Computed values

Task: estimate the r²SCAN+rVV10 result for a surface N atom (bonded to Si, and to W of the adsorbate; 0.1 Å below the adsorbate-free surface's top heavy atom) beside reacted WF6 (split into F4W (on N and Si) and 2 × F (on Si)) on pristine β-Si3N4(0001) (0.67 nm⁻² coverage) (remark: the surface is metastable, as it has a lower form; other products may be lower).
Answer: nitrogen–silicon bond length 1.80 Å and bond length between surface N and adsorbate W 1.72 Å